## triclinic In₅SnSb₃Te [P1, no. 1]
r2SCAN results
shear modulus: 20 GPa
Young's modulus: 51 GPa

## hexagonal Ni₂Ge [P6₃/mmc, no. 194]
r2SCAN results
shear modulus: 51 GPa
Young's modulus: 142 GPa

## cubic Zn₄TeS₃ [P4̄3m, no. 215]
r2SCAN+rVV10 results
shear modulus: 32 GPa
Young's modulus: 83 GPa

## tetragonal HgCd₄Te₅ [I4̄, no. 82]
r2SCAN+rVV10 results
shear modulus: 14 GPa
Young's modulus: 37 GPa